Task: estimate the r2SCAN+rVV10 result for Hg6S2TeSe3 (P1).
Answer: ΔH_mix relative to Hg₃SSe₂ (Cmc21) and Hg₃STe₂ (Cmc21) 3.119 meV atom⁻¹

Task: estimate the hybrid DFT (HSE06) result for Hg₃STeSe (P2₁) (remark: doubtful: it includes the strain energy of another functional's geometry).
Answer: ΔH_mix relative to Hg₃SSe₂ (Cmc21) and Hg₃STe₂ (Cmc21) 2.893 meV atom⁻¹